Computed values

Formula	Space group	System	Theory	Remark	Result
elementary step Ta(CH3)Br4(ads) + H(ads) → TaBr4(ads) + CH4(ads) on the Al-terminated (110) surface of Al3Ta	-	-	harmonic transition-state theory on rev-vdW-DF2	this method missed its lab check on barriers; a lower minimum lies just before the saddle	log10 of the forward rate constant in s⁻¹ (200 °C, per site at unit coverages) 7.5; log10 of the forward rate constant in s⁻¹ (300 °C, per site at unit coverages) 8.4; log10 of the forward rate constant in s⁻¹ (400 °C, per site at unit coverages) 9.1
bare m-HfO2(001) surface	-	Al atom (in C2H6Al; bonded to 2 C, and to 2 O of the surface) of reacted AlMe3 (split into C2H6Al (on Hf and O) and CH3 (on Hf)), coverage 0.95 per nm²	r2SCAN ΔSCF on r2SCAN+rVV10 geometries	not checked against measurements; the surface is metastable, as it has a lower form; other products may be lower	core-level Al 2p3/2 binding-energy shift (relative to Al bonded to 3 C in gaseous AlMe3) -0.51 eV; initial-state part of the Al 2p3/2 shift (relative to Al bonded to 3 C in gaseous AlMe3) 0.85 eV; final-state (screening) part of the Al 2p3/2 shift (relative to Al bonded to 3 C in gaseous AlMe3) -1.36 eV
reaction Ru(acac)* → Ru(CH3C(O)CHC(CH2)O)* + H* on Ru(10-11)	-	acac: acetylacetonate	optB88-vdW//rev-vdW-DF2	this method puts whole depositions too far uphill; close to its periodic image, so may depend on the cell's size	reaction energy (each species adsorbed separately) -0.40 eV
conversion of adsorbed CH2CHCHCH2 and adsorbed oxygen into adsorbed CH2CHCCH2 and adsorbed OH on Mo(110)	-	-	harmonic transition-state theory on rev-vdW-DF2	this method missed its lab check on barriers	log10 of the forward rate constant in s⁻¹ (200 °C, per site at unit coverages) -0.5; log10 of the forward rate constant in s⁻¹ (300 °C, per site at unit coverages) 1.9; log10 of the forward rate constant in s⁻¹ (400 °C, per site at unit coverages) 3.6; log10 of the backward rate constant in s⁻¹ (300 °C, per site at unit coverages) 6.7
gas-phase reaction Si(CH3)3(NHSi(CH3)3) + cyclo[OSiH2OSiH2OSiH2OSiH2] → Si(CH3)3(NHSiH2OSiH2OSiH2OSiH2OSi(CH3)3)	-	second reactant: a molecular model of a siloxane ring of four Si; surface modeled: silica	ωB97X-D3(BJ)	-	reaction entropy at 298 K and 1 bar -171.6 J/(mol K); zero-point contribution to the reaction enthalpy 4.0 kJ/mol
otherwise clean Si(001)-2×1, with its top layer of Ge	-	reaction C2H5* → H* + C2H4(g) (β-hydride elimination; the group's β H atom goes to a surface Ge atom that is two bonds from its site) at the two atoms of one dimer (Ge-C2H5 and Ge-H), 2.36 nm² cell	r2SCAN+rVV10	not checked against measurements; a state with two lone dangling bonds may have a lower, spin-polarized form; its electronic state is in doubt	reaction energy (to the separated products) 1.94 eV; desorption energy of the gaseous product 0.63 eV
P2(a) → 2 P(a) on WSi2(112) (tetragonal, Si termination)	-	-	RPBE//rev-vdW-DF2	not checked against measurements; the surface itself rearranges	reaction energy (each species adsorbed separately) -0.31 eV
surface dissociation step TiH(NH2)F* + * → Ti(NH2)F* + H* on N/Ti-terminated TiN(100)	-	-	harmonic transition-state theory on rev-vdW-DF2	this method missed its lab check on barriers	log10 of the forward rate constant in s⁻¹ (200 °C) 1.2; log10 of the forward rate constant in s⁻¹ (300 °C) 3.3; log10 of the forward rate constant in s⁻¹ (400 °C) 4.8; log10 of the backward rate constant in s⁻¹ (300 °C, per site at unit coverages) 10.1
coincidence interface of Al-terminated θ-CuAl2(001) with Ti(0001)	-	matched at 3:15 surface cells, rotated by 15°, Ti strained by 0.1% and -3.6%	r2SCAN meta-GGA	not checked against measurements; an idealized interface; the partner is strained, as a thick film wouldn't be; the partner has distorted; the interface was relaxed in a higher electronic state; its electronic or magnetic state is unsure	work of cleaving inside the CuAl2, leaving its interfacial layer attached 2.17 J/m²
gas-phase reaction PMe2Cl → PMe2 + Cl	-	-	CCSD(T)//PBE0-D3(BJ)	-	bond dissociation enthalpy at 298 K 347.2 kJ/mol
amorphous indium zinc oxide (In:Zn = 1:5 in atomic ratio) with interstitial oxygen	-	mean over sites	HSE06 (relaxed in HSE06)	a learned potential made the glass; not checked against measurements, and a related check on crystals missed; the RPA puts such levels lower in energy	transition level below conduction band (0/-2) 0.73 eV
4-atom silver nucleus on the clean NiAl(110) surface	-	lowest heaped or upright form	r2SCAN+rVV10	-	shortest Ag-Ag distance within the cluster 2.71 Å; shortest distance to a surface Ni atom 2.58 Å; net Bader charge on the cluster -0.64 e; net Hirshfeld spin moment on the cluster 0.0 μB; adhesion energy against the free cluster frozen in this shape (positive if bound) 7.01 eV
t-phase ZrO2 (P42/nmc) with 3.12% Sr (cation-site basis) and 1.56% compensating O vacancies (O-site basis)	-	clamped to the polar phase's (001) plane at -1% biaxial strain, in its own lowest orientation, one quasi-random Zr31SrO63 cell	r2SCAN+rVV10	-	effective coordination number of Sr 6.8; mean bond length of Sr 2.430 Å; effective coordination number of Zr 6.6; mean bond length of Zr 2.145 Å; effective coordination number of O 3.3; mean bond length of O 2.148 Å
bare Rh(111) slab	-	Al atom (in AlCl2; bonded to 2 Cl, and to 3 Rh of the surface) of reacted AlCl3 (split into AlCl2 (on Rh) and Cl (on Rh)), coverage 1.01 per nm²	r2SCAN ΔSCF on r2SCAN+rVV10 geometries	not checked against measurements; other products may be lower	core-level Al 2p3/2 binding-energy shift (relative to Al bonded to 3 Cl in gaseous AlCl3, after adding the adsorbate-free surface's work function) -4.28 eV; initial-state part of the Al 2p3/2 shift (relative to Al bonded to 3 Cl in gaseous AlCl3, after adding the adsorbate-free surface's work function) -1.17 eV; final-state (screening) part of the Al 2p3/2 shift (relative to Al bonded to 3 Cl in gaseous AlCl3, after adding the adsorbate-free surface's work function) -3.11 eV
hydroxylated w-ZnO(0001) with a bridging OH coverage of 5.6 nm⁻²	-	surface Zn atom (bonded to 4 O; 1.3 Å below the adsorbate-free surface's top heavy atom; one of 2 alike) beside reacted acetylacetone (enol) (split into C5H7O2 (on Zn) and H (on O)), coverage 0.92 per nm²	PBEsol ΔSCF on r2SCAN+rVV10 geometries	the slab has an unscreened polarization field; the slab's own field lowers the top's lines by roughly 0.2 eV against the substrate's; its calibration, in a metal, may not carry over; other products may be lower	core-level Zn 2p3/2 binding energy (from the vacuum level of the adsorbate-free surface, calibrated to one measured line) 1024.47 eV
gaseous ZrH2Cl2	-	name: dichlorodihydridozirconium	binary-encounter-Bethe (BEB) theory on Hartree-Fock orbitals with an ωB97M-V threshold	not checked against measurements; Hartree-Fock's electronic state may differ from DFT's	total electron-impact ionization cross section at 100 eV 10.5 Å²; total electron-impact ionization cross section at 200 eV 8.12 Å²; total electron-impact ionization cross section at 500 eV 4.68 Å²; total electron-impact ionization cross section at 1000 eV 2.82 Å²
gas-phase dissociative electron attachment e⁻ + Sc(vinyl)Cl2 → Sc(vinyl)Cl + Cl⁻	-	-	PBE0-D3(BJ)//ωB97X-D3(BJ)	not checked against measurements	thermochemical threshold energy at 0 K 1.69 eV
amorphous InGaZnO4 of low density (5.24 g/cm³)	-	defect-free	r2SCAN meta-GGA	such values missed their lab check; a learned potential made the glass	mean size of the quadrupole coupling C_Q of ⁶⁷Zn (highest of 8 quenched samples) 29.5 MHz; scatter (1σ) of the mean size of the quadrupole coupling C_Q of ⁶⁷Zn (over 8 quenched samples) 2.2 MHz; mean size of the quadrupole coupling C_Q of ⁷¹Ga (mean over 8 quenched samples) 15.9 MHz; mean size of the quadrupole coupling C_Q of ⁷¹Ga (lowest of 8 quenched samples) 13.9 MHz; mean size of the quadrupole coupling C_Q of ⁷¹Ga (highest of 8 quenched samples) 17.5 MHz; scatter (1σ) of the mean size of the quadrupole coupling C_Q of ⁷¹Ga (over 8 quenched samples) 1.1 MHz
CH3OH(ad) → CH2OH(ad) + H(ad) on β-Mo2N(001) (Mo/N-terminated)	-	-	harmonic transition-state theory on rev-vdW-DF2	this method missed its lab check on barriers; the program warned about an electronic state	log10 of the backward rate constant in s⁻¹ (300 °C, per site at unit coverages) 3.7
the gas-phase ion-pair formation e⁻ + P(SH)3 → P(SH)2⁺ + SH⁻ + e⁻	-	-	ωB97M-V//ωB97X-D3(BJ)	not checked against measurements	thermochemical threshold energy at 0 K 7.65 eV
non-crystalline In–Ga–Zn oxide with [In]:[Ga]:[Zn] = 2:2:1	-	O atom (bonded to 1 In and 2 Zn; 2.84 Å from the defect) at interstitial H (charge -1; as H on metal; nearest metals In at 1.8 Å, In at 2.1 Å, Ga at 3.3 Å, Zn at 3.4 Å and In at 3.6 Å)	HSE06 on r2SCAN geometries	such values missed their lab check; a learned potential made the glass; usually not the lowest form at this charge	quadrupole coupling C_Q of ¹⁷O 4.73 MHz
the reaction Al(Me-amd)I* → Al(Me-amd)* + I* on Al/Rh-terminated RhAl(110)	-	Me-amd: N,N'-dimethylacetamidinate	harmonic transition-state theory on rev-vdW-DF2	this method missed its lab check on barriers; a pose with a barely broken bond is lower	log10 of the forward rate constant in s⁻¹ (200 °C) 12.3; log10 of the forward rate constant in s⁻¹ (300 °C) 12.3; log10 of the forward rate constant in s⁻¹ (400 °C) 12.4
adlayer of acac on Al-terminated θ-CuAl2(001)	-	1.46 nm² cell, acac: acetylacetonate	rev-vdW-DF2	the surface itself rearranges; a forced packing, past saturation	work function (4.8 per nm²) 2.39 eV; work function (5.5 per nm²) 2.76 eV; mean Bader charge per adsorbate (5.5 per nm²) -1.34 e
Zn in place of one Si atom 4.2 Å below the Si-terminated MnP-type RhSi(011) surface	-	axes b < a < c	RPBE on rescaled rev-vdW-DF2 geometries	the same calculation in rev-vdW-DF2 missed its lab check on pure metals	substitution energy (Zn taken from solid Zn, Si returned to solid Si) 1.51 eV
bare Cu(111)	-	surface Cu atom (bonded to 9 Cu, and to C of the adsorbate; 0.1 Å above the adsorbate-free surface's top heavy atom; one of 3 alike) beside reacted Fe(CO)5 (split into C4FeO4 (on Cu) and CO (on Cu)), coverage 1.14 per nm²	r2SCAN ΔSCF on r2SCAN+rVV10 geometries	its lab check passed, but had no case like this; other products may be lower	core-level Cu 2p3/2 binding energy (from the Fermi level, calibrated to one measured line) 933.01 eV; core-level Cu 2p3/2 binding-energy shift (relative to the substrate's own line) 0.21 eV; initial-state part of the Cu 2p3/2 shift (relative to the substrate's own line) 0.29 eV; final-state (screening) part of the Cu 2p3/2 shift (relative to the substrate's own line) -0.08 eV
NCO⁻ formation from SiCl(NCO) by gas-phase DEA with loss of neutral SiCl	-	-	CCSD(T)//ωB97X-D3(BJ)	not checked against measurements	thermochemical threshold energy at 0 K 1.14 eV
Mo1 P1	P-6m2, no. 187	freestanding 2.39-nm-thick (0001)-oriented thin film, 15 atomic layers, both faces Mo-terminated	PBEsol + non-self-consistent spin-orbit coupling on rescaled r2SCAN geometries	-	density of states at the Fermi level 0.532 states/(eV atom)
Ca adatom on a free-standing GaSe monolayer containing a single top-layer Se vacancy	-	-	HSE06+rVV10 on r2SCAN+rVV10 geometries	not checked against measurements; from below, a trap on the path costs more to leave	barrier to pass through the sheet from where it lands (from above) 1.19 eV; barrier to pass through the sheet from where it lands (from below) 0.85 eV
amorphous Si3N4 surface with 4.3 NH2 nm⁻² and 4.3 NH nm⁻²	-	reaction N-H* + Hf(NMe2)4 → N-Hf(NMe2)3* + HNMe2 (Hf(NMe2)4 = tetrakis(dimethylamido)hafnium) at a full inhibitor layer of butylamine (bound by BuNH2 → C4H11N*; 1.7 per nm²), 1.16 nm² cell	r2SCAN+rVV10	not checked against measurements; its edge-sharing tetrahedra may be unusually reactive; one patch of a glass that a learned potential made; the reference layer relaxed to a lower form; the slab has a lower form	transition-state energy (relative to the separated reactants) -0.80 eV; activation barrier (from the adsorbed state) 0.41 eV; shift of the transition-state energy by the inhibitor (inhibited less uninhibited surface, each at its best site) 0.11 eV; reaction energy (from the separated reactants to the adsorbed products) -1.45 eV; reaction energy (from the separated reactants to the separated products) -1.01 eV
reaction GeF4(OH2)(g) → GeF3(OH2)(g) + F(g)	-	-	r2SCAN-D4//ωB97X-D3(BJ)	not checked against measurements	bond dissociation energy at 0 K 5.10 eV
bare, distorted (100) surface of cubic TaN	-	O atom (in C3H5O2; bonded to C, and to Ta of the surface; one of 2 alike) of reacted EtCOOH (split into C3H5O2 (on Ta) and H (on Ta)), coverage 0.65 per nm²	PBEsol ΔSCF on r2SCAN+rVV10 geometries	not checked against measurements; the thin slab distorts; the surface is metastable, as it has a lower form; the slab is probably too thin, so it may be 0.4 eV off; other products may be lower	core-level O 1s binding-energy shift (relative to O bonded to C in gaseous EtCOOH, after adding the adsorbate-free surface's work function) -2.15 eV
vacuum-separated ZrO2 (101) slab containing 8 cation planes and constructed from the non-centrosymmetric orthorhombic structure (space group Pca2_1)	-	polar axis c, 1×2 cell, with 3 × (OH⁻ added on the positive face and H⁺ added on the negative face) per 74 Å² cell	PBEsol on r2SCAN+rVV10 geometries	not checked against measurements; includes the effect of the field from its faces' net charge	excess energy per surface area (mean of both faces, relative to the crystal and free H2O at 0 K) 1.018 J/m²; energy relative to the bulk monoclinic (P21/c) phase and free H2O at 0 K 346.9 meV per cation; energy change from the bare film (per pair of charges put on the faces, taking up H2O, negative if favorable) -2.362 eV